DFT results

r²SCAN gives Hf4AuCuC2 (space group No. 187) a formation energy of -0.68 eV per atom.
PET-OMat-S (machine-learned potential) predicts that VWFe4 (space group No. 216) has a formation energy of -0.02 eV per atom.
HSE06 predicts that Y4SnPTe2 (space group No. 10) (remark: doubtful: it includes the strain energy of another functional's geometry) has a formation energy of -1.51 eV per atom.
MACE-MPA-0+D3(BJ) (machine-learned potential) gives YGaSe3 (space group No. 62) a formation energy of -1.19 eV per atom.
PBEsol predicts that Cu4Pd3Sn3 (space group No. 156) has a formation energy of -0.01 eV per atom.
HSE06 predicts that BaGe2 (space group P6/mmm) (remark: doubtful: it includes the strain energy of another functional's geometry) has a formation energy of -0.46 eV per atom.
HSE06 predicts that LuPtC2 (space group No. 129) has a formation energy of -0.13 eV per atom.
r²SCAN+SOC predicts that Cs2CaZn2S4 (space group C2/m) has a formation energy of -1.49 eV per atom.